Relaxed structures from a DFT study of O on Si's site at the extrinsic stacking fault on (111) in Si (Fd-3m)

They can include metastable forms, forms that only their symmetry keeps from distorting, and reference structures, such as a clean host or a free molecule. Many lattices were held, and may come from another functional. Learned potentials proposed many of the starting structures, and made any amorphous part.

A periodic cell with the fault and a point defect at one site (1 O and 239 Si atoms), relaxed in r2SCAN:
240
Lattice="11.54 -6.6626 0 0 13.3252 0 0 0 31.4439" pbc="T T T"
Si 9.617 -3.343 2.338
Si 3.851 -0.011 2.343
Si 7.695 -0.011 2.342
Si 1.924 3.32 2.338
Si 5.771 3.321 2.34
Si 9.617 3.321 2.341
Si 0 6.651 2.341
Si 3.846 6.652 2.342
Si 7.69 6.652 2.343
Si 1.924 9.984 2.341
Si 5.77 9.984 2.34
Si 0.001 13.315 2.34
Si 5.775 -1.124 3.133
Si 9.618 -1.125 3.128
Si 0.001 2.209 3.125
Si 3.849 2.21 3.126
Si 7.694 2.209 3.127
Si 1.923 5.538 3.128
Si 5.767 5.539 3.133
Si 9.616 5.542 3.126
Si 0.001 8.872 3.126
Si 3.847 8.872 3.127
Si 7.693 8.872 3.126
Si 1.925 12.204 3.127
Si 5.778 -1.136 5.493
Si 9.619 -1.138 5.485
Si 0.001 2.199 5.481
Si 3.849 2.199 5.483
Si 7.694 2.198 5.484
Si 1.922 5.525 5.485
Si 5.763 5.526 5.493
Si 9.616 5.532 5.483
Si 0.001 8.861 5.483
Si 3.847 8.861 5.484
Si 7.693 8.861 5.483
Si 1.926 12.195 5.483
Si 7.703 -2.251 6.286
Si 1.925 1.091 6.266
Si 5.771 1.086 6.271
Si 9.618 1.083 6.265
Si 0.001 4.413 6.278
Si 3.838 4.412 6.286
Si 7.693 4.419 6.27
Si 1.924 7.745 6.265
Si 5.771 7.749 6.271
Si 9.617 7.753 6.266
Si 0.001 11.082 6.266
Si 3.849 11.082 6.27
Si 1.924 1.083 8.621
Si 5.77 1.075 8.628
Si 9.617 1.069 8.619
Si 0 4.399 8.639
Si 7.693 4.41 8.626
Si 1.924 7.732 8.62
Si 5.771 7.738 8.628
Si 9.617 7.745 8.621
Si 0.001 11.074 8.621
Si 3.849 11.073 8.626
Si 7.712 -2.266 8.651
Si 3.83 4.397 8.651
Si 3.842 -0.031 9.411
Si 7.694 -0.039 9.413
Si 5.769 3.297 9.411
Si 9.619 3.291 9.395
Si 0.001 6.622 9.409
Si 3.848 6.624 9.413
Si 7.7 6.631 9.411
Si 1.923 9.953 9.395
Si 5.773 9.959 9.411
Si 0.001 13.301 9.396
Si 9.638 -3.382 9.461
Si 1.903 3.282 9.462
Si 9.62 3.271 11.743
Si 1.921 9.934 11.743
Si 0 13.275 11.746
Si 9.662 -3.412 11.838
Si 7.692 -0.052 11.766
Si 3.838 -0.031 11.767
Si 1.879 3.251 11.839
Si 5.771 3.292 11.762
Si 0.001 6.611 11.762
Si 3.849 6.611 11.766
Si 7.703 6.631 11.767
Si 5.77 9.954 11.762
Si 7.692 2.174 12.541
Si 9.627 5.485 12.525
Si 0.001 8.83 12.541
Si 3.849 8.837 12.541
Si 1.914 12.148 12.525
Si 5.757 -1.15 12.552
Si 9.62 -1.164 12.556
Si 3.846 2.189 12.564
Si 1.921 5.499 12.557
Si 5.785 5.513 12.553
Si 7.695 8.851 12.564
Si 0.001 2.082 12.758
Si 5.704 -1.13 14.922
Si 9.602 -1.127 14.924
Si 3.841 2.196 14.934
Si 7.689 2.195 14.907
Si 1.937 5.538 14.924
Si 5.838 5.533 14.922
Si 9.757 5.468 14.858
Si 0.001 8.828 14.912
Si 3.852 8.859 14.906
Si 7.701 8.858 14.934
Si 1.785 12.131 14.858
Si 0.001 2.132 15.236
Si 9.591 -3.323 15.749
Si 3.715 -0.033 15.694
Si 7.657 -0.019 15.705
Si 1.95 3.341 15.749
Si 5.778 3.313 15.709
Si 9.628 3.296 15.683
Si 0 6.63 15.713
Si 3.885 6.647 15.705
Si 7.827 6.629 15.694
Si 1.914 9.958 15.683
Si 5.764 9.975 15.709
O 0.001 0.817 16.299
Si 0.001 0.287 17.903
Si 3.829 0.025 18.044
Si 9.632 3.381 18.026
Si 7.712 6.688 18.045
Si 1.909 10.043 18.026
Si 5.769 -3.294 18.058
Si 9.581 -3.265 18.092
Si 7.688 0.053 18.054
Si 1.96 3.398 18.092
Si 5.772 3.368 18.058
Si 0 6.686 18.059
Si 3.853 6.716 18.054
Si 0 11.283 18.659
Si 3.837 -2.192 18.834
Si 5.756 1.146 18.831
Si 9.627 1.16 18.832
Si 7.704 4.47 18.834
Si 1.913 7.822 18.832
Si 5.785 7.809 18.831
Si 9.593 -5.483 18.863
Si 7.67 -2.154 18.864
Si 1.948 1.18 18.863
Si 0 4.473 18.856
Si 3.87 4.509 18.863
Si 0 11.195 21.093
Si 9.617 -5.514 21.229
Si 3.845 -2.191 21.207
Si 7.686 -2.177 21.231
Si 1.924 1.149 21.229
Si 5.763 1.143 21.209
Si 9.62 1.151 21.205
Si 0 4.476 21.227
Si 3.855 4.486 21.23
Si 7.696 4.471 21.207
Si 1.921 7.813 21.206
Si 5.778 7.805 21.209
Si 5.767 -3.3 22.005
Si 9.612 -3.292 22.011
Si 0.001 0.04 22
Si 3.846 0.028 22.004
Si 7.693 0.046 22.004
Si 1.929 3.371 22.011
Si 5.774 3.363 22.004
Si 9.644 3.386 21.957
Si 0.001 6.7 22.001
Si 3.848 6.708 22.004
Si 7.695 6.691 22.004
Si 1.897 10.048 21.957
Si 9.632 3.367 24.325
Si 1.909 10.03 24.325
Si 5.768 -3.305 24.358
Si 9.614 -3.304 24.363
Si 0.001 0.025 24.355
Si 3.848 0.025 24.358
Si 7.695 0.033 24.357
Si 1.926 3.359 24.363
Si 5.773 3.357 24.357
Si 0 6.691 24.355
Si 3.846 6.696 24.357
Si 7.694 6.687 24.358
Si 7.691 -4.418 25.144
Si 1.923 -1.086 25.139
Si 5.773 -1.084 25.141
Si 9.617 -1.082 25.142
Si 0.001 2.246 25.141
Si 3.85 2.245 25.144
Si 7.706 2.256 25.129
Si 1.924 5.58 25.142
Si 5.769 5.578 25.141
Si 9.619 5.576 25.139
Si 0 8.913 25.135
Si 3.835 8.918 25.13
Si 7.692 -4.428 27.499
Si 1.924 -1.097 27.496
Si 5.771 -1.095 27.498
Si 9.617 -1.094 27.499
Si 0 2.234 27.498
Si 3.849 2.235 27.499
Si 7.7 2.241 27.49
Si 1.924 5.568 27.499
Si 5.769 5.568 27.497
Si 9.617 5.565 27.496
Si 0 8.9 27.494
Si 3.84 8.903 27.49
Si 9.616 -5.54 28.284
Si 3.847 -2.206 28.284
Si 7.694 -2.207 28.285
Si 1.925 1.122 28.284
Si 5.776 1.126 28.28
Si 9.618 1.126 28.283
Si 0 4.455 28.283
Si 3.847 4.455 28.284
Si 7.694 4.457 28.284
Si 1.922 7.788 28.283
Si 5.765 7.789 28.28
Si 0.001 11.117 28.284
Si 9.616 -5.551 30.641
Si 3.847 -2.218 30.641
Si 7.694 -2.218 30.641
Si 1.925 1.112 30.641
Si 5.774 1.114 30.638
Si 9.618 1.114 30.641
Si 0 4.444 30.64
Si 3.847 4.444 30.641
Si 7.694 4.445 30.641
Si 1.923 7.776 30.641
Si 5.767 7.777 30.638
Si 0 11.107 30.641
Si 5.77 -3.33 31.427
Si 9.617 -3.331 31.426
Si 0.001 0.001 31.427
Si 3.851 0.002 31.428
Si 7.695 0.001 31.428
Si 1.924 3.332 31.426
Si 5.771 3.333 31.427
Si 9.617 3.333 31.428
Si 0.001 6.663 31.428
Si 3.846 6.664 31.428
Si 7.691 6.665 31.428
Si 1.924 9.995 31.428

A periodic cell with the fault and a point defect at one site (1 O and 239 Si atoms), relaxed in r2SCAN:
240
Lattice="11.54 -6.6626 0 0 13.3252 0 0 0 31.4439" pbc="T T T"
Si 9.619 -3.35 2.341
Si 3.848 -0.019 2.345
Si 7.699 -0.021 2.347
Si 1.924 3.311 2.34
Si 5.772 3.311 2.34
Si 9.617 3.312 2.341
Si 0.003 6.643 2.343
Si 3.848 6.639 2.34
Si 7.693 6.643 2.343
Si 11.537 6.642 2.347
Si 1.925 9.975 2.34
Si 5.771 9.976 2.34
Si 5.773 -1.13 3.13
Si 9.624 -1.134 3.136
Si 0.001 2.2 3.129
Si 3.848 2.201 3.128
Si 7.695 2.2 3.129
Si 1.925 5.528 3.129
Si 5.771 5.528 3.129
Si 9.612 5.529 3.136
Si 0.002 8.864 3.126
Si 3.848 8.86 3.121
Si 7.694 8.864 3.126
Si 1.923 12.195 3.13
Si 5.773 -1.142 5.488
Si 9.629 -1.146 5.496
Si 0 2.188 5.486
Si 3.848 2.191 5.485
Si 7.695 2.188 5.486
Si 1.926 5.515 5.487
Si 5.77 5.515 5.487
Si 9.607 5.517 5.497
Si 3.848 8.846 5.474
Si 0.002 8.854 5.481
Si 7.694 8.854 5.481
Si 1.922 12.184 5.488
Si 7.699 -2.253 6.273
Si 1.925 1.081 6.271
Si 5.771 1.081 6.272
Si 9.622 1.078 6.269
Si 0.013 4.4 6.292
Si 3.848 4.406 6.28
Si 7.682 4.4 6.292
Si 11.536 4.41 6.273
Si 1.924 7.737 6.262
Si 5.772 7.737 6.263
Si 9.614 7.741 6.27
Si 3.848 11.064 6.258
Si 7.703 -2.26 8.629
Si 1.926 1.07 8.629
Si 5.769 1.07 8.629
Si 9.624 1.07 8.624
Si 3.847 4.397 8.641
Si 11.531 4.402 8.629
Si 1.923 7.725 8.616
Si 5.772 7.725 8.616
Si 9.611 7.733 8.624
Si 3.847 11.042 8.611
Si 0.024 4.384 8.66
Si 7.671 4.384 8.659
Si 9.625 -3.375 9.422
Si 3.848 -0.062 9.375
Si 7.7 -0.035 9.404
Si 9.609 3.287 9.421
Si 0.005 6.615 9.412
Si 3.847 6.623 9.409
Si 7.69 6.615 9.412
Si 11.535 6.627 9.404
Si 1.916 9.943 9.396
Si 5.779 9.943 9.396
Si 1.958 3.27 9.471
Si 5.737 3.27 9.471
Si 3.847 -0.118 11.719
Si 1.907 9.922 11.746
Si 5.787 9.922 11.746
Si 9.628 -3.381 11.777
Si 7.699 -0.033 11.754
Si 9.606 3.282 11.776
Si 0.009 6.597 11.764
Si 3.847 6.619 11.763
Si 7.684 6.597 11.764
Si 11.535 6.629 11.754
Si 1.989 3.227 11.858
Si 5.704 3.226 11.859
Si 5.794 -1.186 12.505
Si 9.616 -1.151 12.548
Si 11.527 2.16 12.549
Si 9.618 5.512 12.547
Si 3.847 8.846 12.541
Si 7.707 8.822 12.55
Si 1.901 12.139 12.504
Si 0.02 2.182 12.576
Si 7.674 2.182 12.576
Si 1.942 5.492 12.561
Si 5.752 5.492 12.561
Si 3.847 1.972 12.718
Si 7.763 -4.414 14.918
Si 1.915 -1.102 14.865
Si 5.78 -1.102 14.865
Si 9.616 -1.084 14.919
Si 11.471 2.249 14.918
Si 0.221 2.26 14.941
Si 7.473 2.261 14.941
Si 1.935 5.633 14.926
Si 5.759 5.633 14.926
Si 9.619 5.579 14.919
Si 3.847 8.94 14.911
Si 3.847 0.092 15.43
O 3.846 3.117 15.514
Si 5.801 -3.305 15.689
Si 9.739 -3.308 15.698
Si 0.026 0.028 15.693
Si 7.669 0.029 15.693
Si 11.526 0.035 15.712
Si 9.495 3.353 15.698
Si 3.847 6.749 15.713
Si 7.709 6.697 15.712
Si 1.892 10.02 15.689
Si 2.213 3.471 15.781
Si 5.48 3.471 15.781
Si 3.847 0.118 17.866
Si 5.772 -3.283 18.036
Si 9.632 -3.294 18.047
Si 0.01 0.036 18.043
Si 7.684 0.036 18.043
Si 9.603 3.368 18.047
Si 1.922 10.041 18.036
Si 11.538 0.047 18.061
Si 1.935 3.394 18.103
Si 5.759 3.394 18.102
Si 3.847 6.707 18.065
Si 7.697 6.71 18.06
Si 3.847 -2.122 18.746
Si 9.629 -5.514 18.838
Si 7.699 -2.185 18.828
Si 9.606 1.149 18.838
Si 1.941 1.151 18.809
Si 5.753 1.151 18.81
Si 7.698 4.491 18.85
Si 11.535 4.477 18.828
Si 1.926 7.822 18.843
Si 5.768 7.823 18.843
Si 11.536 -2.171 18.85
Si 3.847 4.501 18.907
Si 9.622 -5.523 21.212
Si 3.847 -2.167 21.151
Si 7.699 -2.193 21.204
Si 1.936 1.136 21.192
Si 5.759 1.136 21.193
Si 9.613 1.139 21.212
Si 0.004 4.473 21.223
Si 7.692 4.474 21.222
Si 11.536 4.469 21.204
Si 1.924 7.808 21.216
Si 5.771 7.809 21.216
Si 3.848 4.485 21.262
Si 5.762 -3.289 21.979
Si 9.619 -3.303 22.003
Si 0.009 0.028 21.991
Si 3.848 0.028 21.997
Si 7.687 0.028 21.991
Si 1.923 3.353 22.008
Si 5.773 3.353 22.008
Si 9.616 3.359 22.003
Si 0 6.696 22.005
Si 3.848 6.707 22.02
Si 7.696 6.696 22.004
Si 1.933 10.035 21.979
Si 5.765 -3.305 24.341
Si 0.004 0.02 24.349
Si 7.691 0.02 24.349
Si 1.931 10.02 24.341
Si 9.617 -3.312 24.357
Si 3.848 0.017 24.353
Si 1.922 3.345 24.361
Si 5.774 3.345 24.361
Si 9.618 3.35 24.357
Si 0.001 6.684 24.358
Si 3.848 6.69 24.369
Si 7.695 6.684 24.357
Si 7.689 -4.419 25.135
Si 11.538 -4.427 25.145
Si 1.925 -1.092 25.141
Si 5.77 -1.091 25.141
Si 9.616 -1.091 25.139
Si 3.848 2.235 25.144
Si 7.697 2.236 25.145
Si 1.924 5.569 25.142
Si 5.772 5.569 25.142
Si 9.62 5.571 25.139
Si 0.007 8.906 25.136
Si 3.848 8.91 25.144
Si 7.691 -4.433 27.494
Si 1.925 -1.104 27.498
Si 5.771 -1.104 27.498
Si 9.617 -1.103 27.496
Si -0.001 2.226 27.501
Si 3.848 2.225 27.501
Si 7.696 2.226 27.501
Si 1.924 5.558 27.498
Si 5.772 5.558 27.498
Si 9.619 5.56 27.496
Si 0.005 8.893 27.495
Si 3.848 8.894 27.5
Si 9.615 -5.547 28.284
Si 3.848 -2.213 28.287
Si 7.695 -2.215 28.285
Si 1.924 1.114 28.287
Si 5.773 1.114 28.287
Si 9.621 1.116 28.284
Si 0 4.447 28.284
Si 3.848 4.445 28.284
Si 7.696 4.447 28.284
Si 1.926 7.779 28.284
Si 5.771 7.779 28.284
Si 0.002 11.111 28.285
Si 7.695 -2.227 30.642
Si 1.923 1.102 30.645
Si 5.773 1.102 30.645
Si 9.62 1.104 30.642
Si 0.001 4.435 30.641
Si 3.848 4.433 30.641
Si 7.695 4.435 30.641
Si 1.925 7.767 30.642
Si 5.771 7.767 30.642
Si 9.616 7.767 30.642
Si 0.001 11.098 30.642
Si 3.848 11.099 30.643
Si 9.618 -3.339 31.428
Si 3.848 -0.008 31.432
Si 7.698 -0.009 31.432
Si 1.924 3.322 31.427
Si 5.772 3.323 31.427
Si 9.618 3.324 31.428
Si 0.003 6.654 31.429
Si 3.848 6.653 31.427
Si 7.694 6.654 31.429
Si 11.538 6.654 31.432
Si 1.925 9.987 31.428
Si 5.772 9.987 31.427

A periodic cell with the fault and a point defect at one site (1 O and 239 Si atoms), relaxed in r2SCAN:
240
Lattice="11.54 -6.6626 0 0 13.3252 0 0 0 31.4439" pbc="T T T"
Si 5.772 -3.31 2.347
Si 9.622 -3.314 2.345
Si 0.005 0.018 2.346
Si 3.848 0.016 2.344
Si 7.69 0.018 2.346
Si 11.536 0.023 2.335
Si 9.613 3.349 2.346
Si 1.925 3.351 2.342
Si 5.77 3.351 2.342
Si 3.848 6.695 2.348
Si 7.699 6.685 2.335
Si 1.924 10.015 2.347
Si 7.697 -4.42 3.128
Si 1.927 -1.091 3.139
Si 5.768 -1.091 3.139
Si 9.616 -1.089 3.126
Si 0.007 2.24 3.136
Si 3.848 2.239 3.127
Si 7.689 2.24 3.136
Si 1.92 5.58 3.115
Si 5.775 5.579 3.115
Si 9.619 5.573 3.126
Si -0.001 8.905 3.129
Si 3.848 8.919 3.149
Si 7.699 -4.41 5.485
Si 1.927 -1.08 5.5
Si 5.768 -1.08 5.501
Si 9.615 -1.08 5.482
Si 0.011 2.247 5.496
Si 3.847 2.249 5.482
Si 7.684 2.247 5.496
Si 11.536 2.253 5.485
Si 1.918 5.594 5.465
Si 5.776 5.594 5.465
Si 9.62 5.582 5.482
Si 3.847 8.94 5.516
Si 3.847 4.488 6.221
Si 9.622 -5.522 6.272
Si 3.847 -2.158 6.335
Si 7.697 -2.191 6.277
Si 1.936 1.137 6.292
Si 5.759 1.137 6.292
Si 9.613 1.141 6.272
Si 0.003 4.477 6.26
Si 7.692 4.477 6.26
Si 11.538 4.472 6.277
Si 1.922 7.812 6.269
Si 5.773 7.812 6.269
Si 9.63 -5.515 8.627
Si 7.699 -2.185 8.635
Si 11.536 -2.169 8.614
Si 9.605 1.148 8.627
Si 3.848 4.502 8.557
Si 7.699 4.494 8.614
Si 11.536 4.477 8.636
Si 1.924 7.822 8.623
Si 5.771 7.822 8.623
Si 3.847 -2.12 8.722
Si 1.943 1.151 8.657
Si 5.753 1.151 8.657
Si 5.772 -3.283 9.426
Si 9.632 -3.294 9.413
Si 0.011 0.035 9.419
Si 7.684 0.035 9.419
Si 11.537 0.047 9.403
Si 1.936 3.394 9.356
Si 5.76 3.394 9.356
Si 9.603 3.368 9.412
Si 3.848 6.708 9.395
Si 7.698 6.71 9.403
Si 1.923 10.042 9.426
Si 3.848 0.121 9.604
Si 2.213 3.47 11.68
Si 5.482 3.471 11.68
Si 3.848 6.749 11.75
Si 5.801 -3.304 11.774
Si 9.739 -3.309 11.763
Si 0.026 0.027 11.77
Si 7.67 0.027 11.77
Si 11.526 0.035 11.753
Si 9.496 3.353 11.763
Si 7.709 6.697 11.753
Si 1.893 10.021 11.774
O 3.848 3.116 11.944
Si 3.848 0.098 12.044
Si 7.763 -4.414 12.546
Si 9.616 -1.085 12.546
Si 11.472 2.249 12.546
Si 0.221 2.259 12.522
Si 7.475 2.259 12.522
Si 1.936 5.632 12.538
Si 5.76 5.633 12.538
Si 9.619 5.578 12.546
Si 1.916 -1.102 12.602
Si 5.78 -1.102 12.601
Si 3.847 8.939 12.553
Si 3.849 1.965 14.734
Si 9.616 -1.154 14.917
Si 0.021 2.18 14.887
Si 7.676 2.18 14.887
Si 11.529 2.157 14.915
Si 1.944 5.488 14.902
Si 5.753 5.488 14.902
Si 9.62 5.509 14.917
Si 3.848 8.844 14.923
Si 7.708 8.82 14.915
Si 5.795 -1.188 14.961
Si 1.901 12.137 14.961
Si 1.992 3.221 15.602
Si 5.704 3.222 15.602
Si 9.629 -3.383 15.687
Si 3.848 -0.12 15.745
Si 7.701 -0.035 15.709
Si 9.607 3.279 15.688
Si 0.011 6.593 15.698
Si 3.848 6.617 15.7
Si 7.685 6.594 15.698
Si 11.535 6.627 15.709
Si 1.908 9.92 15.718
Si 5.788 9.921 15.718
Si 9.626 -3.378 18.041
Si 1.96 3.268 17.989
Si 5.737 3.268 17.989
Si 9.611 3.285 18.041
Si 0.006 6.612 18.048
Si 7.691 6.612 18.048
Si 3.848 -0.064 18.086
Si 7.7 -0.036 18.057
Si 3.848 6.622 18.051
Si 11.537 6.626 18.057
Si 1.917 9.941 18.066
Si 5.78 9.941 18.066
Si 7.704 -2.261 18.836
Si 1.927 1.068 18.836
Si 5.769 1.068 18.836
Si 9.625 1.067 18.84
Si 0.026 4.381 18.804
Si 3.848 4.395 18.822
Si 7.671 4.381 18.804
Si 11.532 4.401 18.837
Si 1.923 7.723 18.848
Si 5.773 7.723 18.847
Si 9.612 7.73 18.84
Si 3.848 11.041 18.854
Si 7.699 -2.252 21.212
Si 1.926 1.081 21.212
Si 5.772 1.081 21.212
Si 9.623 1.078 21.214
Si 0.012 4.402 21.19
Si 3.849 4.406 21.202
Si 7.684 4.402 21.19
Si 11.538 4.411 21.212
Si 1.925 7.738 21.219
Si 5.772 7.738 21.219
Si 9.614 7.741 21.214
Si 3.849 11.066 21.225
Si 9.625 -3.36 21.995
Si 3.849 -0.032 22.001
Si 7.697 -0.029 22
Si 1.929 3.301 22
Si 5.769 3.301 22.001
Si 9.613 3.302 21.995
Si 0.003 6.623 21.997
Si 3.849 6.627 22.002
Si 7.694 6.623 21.997
Si 1.92 9.961 22.006
Si 5.777 9.962 22.006
Si 0.001 13.296 22
Si 9.622 -3.35 24.352
Si 3.849 -0.019 24.357
Si 7.695 -0.019 24.355
Si 1.927 3.313 24.356
Si 5.771 3.313 24.356
Si 9.615 3.313 24.352
Si 0.001 6.638 24.354
Si 3.849 6.64 24.357
Si 7.696 6.638 24.354
Si 1.923 9.973 24.359
Si 5.775 9.974 24.359
Si 0.002 13.306 24.355
Si 5.773 -1.128 25.143
Si 9.618 -1.129 25.142
Si 0.004 2.204 25.141
Si 3.849 2.203 25.143
Si 7.694 2.203 25.141
Si 11.538 2.201 25.138
Si 1.926 5.534 25.144
Si 5.772 5.534 25.145
Si 9.62 5.534 25.142
Si 3.849 8.865 25.14
Si 7.699 8.863 25.139
Si 1.925 12.197 25.143
Si 5.772 -1.117 27.5
Si 9.618 -1.118 27.5
Si 0.003 2.215 27.498
Si 3.848 2.216 27.501
Si 7.694 2.215 27.498
Si 1.925 5.546 27.501
Si 5.772 5.546 27.501
Si 9.619 5.545 27.499
Si -0.001 8.876 27.497
Si 3.848 8.877 27.497
Si 7.698 8.876 27.497
Si 1.925 12.208 27.5
Si 7.696 -2.227 28.287
Si 1.926 1.105 28.286
Si 5.772 1.106 28.286
Si 9.616 1.106 28.285
Si 0.002 4.437 28.286
Si 3.848 4.439 28.29
Si 7.696 4.437 28.286
Si 1.924 7.77 28.285
Si 5.773 7.769 28.285
Si 9.621 7.768 28.285
Si 0.002 11.098 28.287
Si 3.848 11.099 28.285
Si 9.622 -5.545 30.642
Si 3.848 -2.215 30.643
Si 7.695 -2.215 30.646
Si 1.926 1.117 30.643
Si 5.77 1.117 30.643
Si 9.614 1.118 30.642
Si 0.001 4.449 30.642
Si 7.695 4.449 30.643
Si 3.848 4.453 30.648
Si 1.924 7.782 30.642
Si 5.773 7.782 30.642
Si 0.001 11.11 30.646
Si 5.771 -3.322 31.433
Si 9.62 -3.324 31.431
Si 0.004 0.008 31.432
Si 3.848 0.007 31.43
Si 7.692 0.008 31.432
Si 11.539 0.01 31.424
Si 1.925 3.34 31.43
Si 5.771 3.34 31.43
Si 9.616 3.339 31.432
Si 3.848 6.679 31.433
Si 7.698 6.673 31.424
Si 1.925 10.003 31.433
